crystal	case	theory	remark	initial-state Bader charge of Zr (no core hole) [e]	Zr Bader charge (core-hole state, incl. hole charge) [e]	difference between the highest and lowest initial-state Zr 3d5/2 shifts of like atoms [eV]
bare monoclinic ZrO2(-111)	surface Zr atom (bonded to 6 O, and to N of the adsorbate; 1.3 Å below the adsorbate-free surface's top heavy atom; one of 2 alike) beside reacted SiMe3(NHSiMe3) (split into C3H9Si (on O) and C3H10NSi (on Zr)), coverage 0.75 per nm²	r2SCAN on r2SCAN+rVV10 geometries	other products may be lower	2.62	2.64	0.29